Relaxed structures from a DFT study of In on Hf's site next to interstitial Cu in HfO2 (P21/c)

They can include metastable forms and reference structures, such as a clean host or a free molecule. Learned potentials proposed many of the starting structures, and made any amorphous part.

A periodic cell (CuHf47InO96, charge +2), relaxed in r2SCAN:
145
Lattice="-4.2421 10.3633 -5.2226 4.2421 10.3633 5.2226 11.0983 -5.1817 -5.2226" pbc="T T T"
Hf 7.668 7.639 -8.931
O 6.131 6.492 -7.962
Cu 8.95 5.187 -7.816
O 6.628 3.921 -7.727
O 6.683 9.095 -7.722
O 8.536 6.792 -7.07
O 8.498 1.758 -7.024
O 3.336 6.937 -6.999
Hf 0.005 7.961 -6.79
Hf 5.051 2.799 -6.736
Hf 5.073 7.985 -6.732
Hf 7.305 0.212 -6.315
Hf 2.193 5.389 -6.315
Hf 7.295 10.58 -6.297
O 9.068 4.392 -6.183
In 7.04 5.376 -6.128
O 3.965 9.547 -6.064
O 9.039 -0.851 -6.044
O 3.913 4.334 -6.027
O 9.008 9.437 -6.032
O -1.154 9.489 -6.004
O 10.851 6.529 -5.352
O 0.663 11.68 -5.368
O 10.926 -3.842 -5.319
O 5.736 1.318 -5.348
O 10.86 1.32 -5.325
O 0.617 6.514 -5.337
O 5.732 11.715 -5.336
O 10.838 11.695 -5.319
O 5.572 6.586 -5.219
O 1.225 8.984 -5.177
O 6.241 9.043 -5.102
O 6.127 3.79 -5.049
O 8.037 0.861 -4.414
O 2.876 5.973 -4.366
O 8.035 6.069 -4.353
O 2.915 11.199 -4.41
O 8.048 11.225 -4.416
Hf -0.183 10.144 -4.272
O -2.139 11.155 -4.248
Hf 9.742 -0.206 -4.131
Hf 4.607 4.954 -4.069
Hf 9.772 5.03 -4.127
Hf 9.75 10.123 -4.13
Hf 4.663 10.152 -4.126
Hf 9.754 15.335 -4.116
Hf 6.872 2.378 -3.703
Hf 11.986 2.375 -3.692
Hf 1.803 7.529 -3.7
Hf 6.843 7.574 -3.655
Hf 11.997 7.568 -3.697
Hf 6.863 12.738 -3.705
Hf 11.909 12.712 -3.691
Hf 1.808 12.757 -3.697
O 8.62 3.46 -3.507
O 8.595 -1.721 -3.426
O 3.457 3.423 -3.387
O 3.51 8.607 -3.44
O 8.581 8.642 -3.402
O -1.675 8.789 -3.381
O -1.642 13.795 -3.414
O 3.506 13.811 -3.428
O 8.585 13.813 -3.429
O 5.311 1.263 -2.731
O 10.414 1.252 -2.722
O 5.28 6.424 -2.665
O 10.417 6.445 -2.728
O 0.174 6.454 -2.72
O 0.214 11.603 -2.75
O 5.288 11.62 -2.719
O 10.409 11.609 -2.724
O 5.299 16.803 -2.736
O 0.7 9.091 -2.555
O 5.805 -1.242 -2.532
O 0.68 3.931 -2.495
O 5.785 3.92 -2.474
O 10.916 3.943 -2.516
O 5.783 9.113 -2.481
O 10.908 9.107 -2.509
O 0.688 14.295 -2.492
O 5.797 14.293 -2.502
O 12.719 1.725 -1.791
O 7.634 1.761 -1.813
O 2.486 6.916 -1.782
O 7.59 6.933 -1.758
O 12.732 6.918 -1.798
O 2.494 12.11 -1.784
O 7.589 12.092 -1.795
O 2.504 17.284 -1.801
O 2.482 1.705 -1.713
Hf -0.892 2.811 -1.528
Hf 4.221 2.802 -1.519
Hf 9.359 2.827 -1.541
Hf -0.82 7.901 -1.507
Hf 4.227 7.979 -1.503
Hf 9.325 7.997 -1.513
Hf -0.83 13.208 -1.523
Hf 4.233 13.172 -1.512
Hf 6.508 0.227 -1.154
Hf 1.314 0.158 -1.094
Hf 1.347 5.382 -1.079
Hf 6.436 5.395 -1.073
Hf 11.56 5.403 -1.087
Hf 1.342 10.579 -1.093
Hf 6.427 10.578 -1.073
Hf 1.338 15.788 -1.078
O 3.054 4.318 -0.802
O 8.175 4.328 -0.835
O 13.295 4.337 -0.813
O 3.042 9.5 -0.818
O 8.158 9.514 -0.809
O 3.047 14.694 -0.807
O 4.854 6.509 -0.082
O 9.984 6.518 -0.117
O 4.852 11.692 -0.099
O 5.35 3.829 0.126
O 0.23 3.863 0.108
O 10.485 3.852 0.099
O 0.205 9.018 0.082
O 5.347 9.022 0.122
O 10.479 9.029 0.095
O 0.255 14.225 0.108
O 5.353 14.192 0.118
O 0.257 19.389 0.127
O 2.055 6.03 0.828
O 7.17 6.023 0.83
O 12.29 6.051 0.815
O 2.046 11.213 0.813
O 7.162 11.223 0.838
O 2.089 16.482 0.817
Hf 3.786 4.967 1.099
Hf 8.912 4.971 1.074
Hf 3.778 10.144 1.089
Hf 8.901 10.154 1.078
Hf 3.794 15.332 1.078
Hf 6.005 7.546 1.522
Hf 11.116 7.565 1.513
Hf 5.981 12.723 1.543
O 2.614 8.624 1.798
O 7.729 8.63 1.789
O 2.618 13.825 1.795
O 4.429 6.435 2.52
O 4.425 11.603 2.515
O 4.927 9.105 2.735
Hf 3.336 7.982 3.704

A periodic cell (CuHf47InO96, charge +1, net moment 1 μB), relaxed in r2SCAN:
145
Lattice="-4.2421 10.3633 -5.2226 4.2421 10.3633 5.2226 11.0983 -5.1817 -5.2226" pbc="T T T"
Hf 7.688 7.612 -8.927
O 6.118 6.492 -7.972
Cu 8.919 5.173 -7.815
O 6.636 3.923 -7.729
O 6.677 9.108 -7.725
O 8.496 1.745 -7.023
O 3.34 6.936 -7
O 8.497 6.869 -7.045
Hf -0.001 7.963 -6.785
Hf 5.065 2.804 -6.74
Hf 5.085 7.985 -6.737
Hf 2.251 10.584 -6.362
Hf 7.308 0.216 -6.316
Hf 2.194 5.392 -6.313
Hf 7.3 10.584 -6.301
O 9.074 4.35 -6.099
In 7.085 5.383 -6.123
O 3.957 9.537 -6.058
O 9.038 -0.855 -6.041
O 3.915 4.336 -6.03
O -1.149 9.499 -6.042
O 9.024 9.481 -6.035
O 0.657 11.683 -5.364
O 10.899 -3.841 -5.326
O 5.736 1.319 -5.346
O 10.856 1.325 -5.327
O 0.614 6.514 -5.338
O 10.85 6.524 -5.349
O 5.732 11.712 -5.333
O 10.845 11.701 -5.322
O 5.589 6.583 -5.227
O 1.205 8.989 -5.167
O 6.136 3.792 -5.052
O 6.244 9.043 -5.104
O 8.04 0.861 -4.411
O 2.882 5.986 -4.371
O 2.917 11.201 -4.407
O 8.046 11.229 -4.409
O 8.034 6.061 -4.316
Hf -0.24 10.141 -4.261
O -2.143 11.18 -4.332
Hf 9.753 -0.208 -4.131
Hf 4.615 4.96 -4.079
Hf 9.767 5 -4.13
Hf 9.758 10.136 -4.13
Hf 4.662 10.15 -4.129
Hf 9.761 15.338 -4.118
Hf 6.872 2.373 -3.698
Hf 11.99 2.375 -3.693
Hf 1.789 7.534 -3.697
Hf 6.85 7.575 -3.656
Hf 11.99 7.563 -3.7
Hf 6.866 12.74 -3.702
Hf 11.945 12.719 -3.696
Hf 1.792 12.751 -3.695
O 8.612 3.451 -3.467
O 8.591 -1.717 -3.425
O 3.464 3.43 -3.399
O 3.506 8.609 -3.438
O 8.587 8.645 -3.407
O -1.637 8.708 -3.421
O -1.638 13.806 -3.424
O 3.503 13.806 -3.43
O 8.586 13.818 -3.426
O 5.309 1.261 -2.731
O 10.414 1.257 -2.721
O 0.182 6.442 -2.72
O 5.283 6.427 -2.669
O 10.417 6.446 -2.726
O 0.208 11.605 -2.749
O 5.292 11.62 -2.72
O 10.413 11.615 -2.724
O 5.3 16.801 -2.734
O 5.803 -1.245 -2.528
O 0.681 3.927 -2.496
O 5.785 3.923 -2.474
O 10.915 3.94 -2.512
O 0.704 9.097 -2.544
O 5.784 9.115 -2.483
O 10.911 9.11 -2.506
O 0.683 14.289 -2.493
O 5.795 14.294 -2.501
O 12.72 1.735 -1.788
O 7.627 1.752 -1.801
O 2.487 6.918 -1.781
O 12.729 6.917 -1.797
O 2.495 12.105 -1.787
O 7.592 12.098 -1.792
O 2.499 17.282 -1.796
O 2.487 1.719 -1.749
O 7.585 6.946 -1.746
Hf -0.893 2.81 -1.526
Hf 4.221 2.805 -1.521
Hf 9.352 2.824 -1.535
Hf -0.837 7.93 -1.51
Hf 4.224 7.983 -1.505
Hf 9.33 7.996 -1.516
Hf -0.871 13.196 -1.523
Hf 4.23 13.171 -1.516
Hf 1.325 0.184 -1.088
Hf 1.338 5.386 -1.081
Hf 6.435 5.399 -1.072
Hf 11.557 5.404 -1.088
Hf 1.334 10.579 -1.092
Hf 6.432 10.581 -1.077
Hf 1.33 15.773 -1.081
O 3.055 4.323 -0.81
O 8.172 4.331 -0.829
O 13.291 4.336 -0.814
O 3.047 9.506 -0.819
O 8.164 9.52 -0.816
O 3.049 14.69 -0.815
O 4.855 6.514 -0.084
O 9.979 6.517 -0.115
O 4.856 11.695 -0.103
O 5.351 3.833 0.124
O 0.235 3.86 0.109
O 10.481 3.851 0.103
O 0.239 9.017 0.092
O 5.352 9.025 0.121
O 10.477 9.026 0.097
O 0.248 14.219 0.111
O 5.354 14.196 0.114
O 0.258 19.393 0.123
O 2.056 6.033 0.825
O 7.164 6.019 0.836
O 12.285 6.048 0.815
O 2.051 11.217 0.814
O 7.165 11.22 0.833
O 2.075 16.439 0.817
Hf 3.786 4.965 1.099
Hf 8.908 4.969 1.078
Hf 3.781 10.146 1.09
Hf 8.902 10.151 1.078
Hf 3.791 15.329 1.081
Hf 6.001 7.549 1.525
Hf 11.118 7.564 1.516
Hf 5.986 12.726 1.537
O 2.62 8.626 1.798
O 7.734 8.619 1.778
O 2.618 13.817 1.793
O 4.427 6.434 2.517
O 4.426 11.607 2.511
O 4.93 9.106 2.734
Hf 3.344 7.989 3.706

A periodic cell (CuHf47InO96), relaxed in r2SCAN:
145
Lattice="-4.2421 10.3633 -5.2226 4.2421 10.3633 5.2226 11.0983 -5.1817 -5.2226" pbc="T T T"
Hf 7.705 7.585 -8.903
Cu 8.413 4.878 -8.179
O 6.075 6.51 -7.987
O 6.661 3.927 -7.766
O 6.662 9.126 -7.725
O 8.481 1.735 -7.04
O 3.342 6.938 -7
O 8.466 6.938 -7.035
Hf -0.019 7.979 -6.758
Hf 5.083 2.82 -6.746
Hf 5.095 7.984 -6.739
Hf 7.306 0.219 -6.316
Hf 2.193 5.401 -6.311
Hf 2.225 10.581 -6.334
Hf 7.304 10.587 -6.304
O 9.092 4.316 -6.054
In 7.217 5.426 -6.102
O -1.159 9.524 -6.056
O 9.034 -0.856 -6.043
O 3.917 4.338 -6.035
O 3.94 9.526 -6.045
O 9.032 9.508 -6.036
O 10.884 -3.852 -5.338
O 5.733 1.328 -5.345
O 10.848 1.336 -5.335
O 0.611 6.516 -5.333
O 10.851 6.515 -5.335
O 0.645 11.691 -5.347
O 5.734 11.71 -5.332
O 10.849 11.689 -5.337
O 5.634 6.578 -5.239
O 6.168 3.811 -5.077
O 1.166 9.011 -5.135
O 6.244 9.046 -5.103
O 8.042 0.87 -4.418
O 2.897 6.011 -4.381
O 2.925 11.211 -4.402
O 8.047 11.233 -4.404
O -2.123 11.252 -4.419
O 8.064 6.071 -4.26
Hf -0.331 10.151 -4.189
Hf 9.758 -0.208 -4.132
Hf 4.633 4.97 -4.103
Hf 9.782 4.972 -4.131
Hf 4.658 10.149 -4.133
Hf 9.76 10.132 -4.136
Hf 9.764 15.351 -4.133
Hf 6.872 2.377 -3.699
Hf 11.991 2.375 -3.698
Hf 1.768 7.544 -3.693
Hf 6.852 7.581 -3.653
Hf 11.988 7.559 -3.699
Hf 1.777 12.747 -3.695
Hf 6.875 12.745 -3.701
Hf 11.972 12.666 -3.733
O -1.54 8.527 -3.523
O 8.576 -1.702 -3.421
O 3.478 3.44 -3.417
O 8.605 3.446 -3.439
O 3.497 8.617 -3.431
O 8.588 8.651 -3.402
O -1.638 13.822 -3.429
O 3.504 13.801 -3.437
O 8.595 13.825 -3.423
O 5.306 1.261 -2.728
O 10.413 1.265 -2.723
O 0.197 6.417 -2.72
O 5.286 6.432 -2.677
O 10.423 6.445 -2.714
O 0.207 11.616 -2.735
O 5.306 11.622 -2.723
O 10.408 11.61 -2.73
O 5.294 16.803 -2.724
O 5.792 -1.247 -2.511
O 0.687 3.915 -2.496
O 5.791 3.929 -2.484
O 10.914 3.935 -2.505
O 0.695 9.107 -2.514
O 5.784 9.119 -2.486
O 10.915 9.108 -2.503
O 0.681 14.282 -2.504
O 5.798 14.297 -2.502
O 2.498 1.73 -1.788
O 7.616 1.744 -1.793
O 12.721 1.74 -1.789
O 2.488 6.921 -1.78
O 12.731 6.915 -1.792
O 2.502 12.1 -1.79
O 7.604 12.11 -1.785
O 2.484 17.286 -1.779
O 7.577 6.963 -1.728
Hf -0.891 2.808 -1.522
Hf 4.225 2.809 -1.523
Hf 9.342 2.818 -1.529
Hf -0.869 7.967 -1.517
Hf 4.219 7.988 -1.509
Hf 9.334 7.994 -1.513
Hf -0.914 13.16 -1.532
Hf 4.232 13.167 -1.526
Hf 1.333 0.209 -1.113
Hf 1.327 5.391 -1.084
Hf 6.435 5.403 -1.073
Hf 11.552 5.405 -1.087
Hf 1.324 10.582 -1.087
Hf 6.441 10.584 -1.081
Hf 1.324 15.741 -1.098
O 3.055 4.325 -0.818
O 8.172 4.338 -0.825
O 13.286 4.333 -0.818
O 3.053 9.513 -0.819
O 8.172 9.526 -0.816
O 3.061 14.686 -0.831
O 4.858 6.52 -0.09
O 9.972 6.519 -0.109
O 4.865 11.698 -0.11
O 5.356 3.84 0.116
O 0.232 3.856 0.112
O 10.479 3.851 0.107
O 0.275 9.02 0.109
O 5.36 9.027 0.115
O 10.474 9.028 0.106
O 0.241 14.203 0.108
O 5.361 14.202 0.11
O 0.266 19.379 0.1
O 2.055 6.037 0.82
O 7.159 6.015 0.845
O 12.275 6.048 0.815
O 2.059 11.221 0.818
O 7.168 11.217 0.828
O 2.047 16.348 0.816
Hf 3.784 4.963 1.094
Hf 8.905 4.97 1.086
Hf 3.785 10.147 1.084
Hf 8.901 10.15 1.085
Hf 3.798 15.317 1.084
Hf 6 7.552 1.527
Hf 11.114 7.566 1.527
Hf 5.998 12.734 1.526
O 2.624 8.627 1.795
O 7.734 8.617 1.782
O 2.628 13.8 1.791
O 4.425 6.432 2.508
O 4.433 11.611 2.5
O 4.931 9.107 2.719
Hf 3.351 7.991 3.699
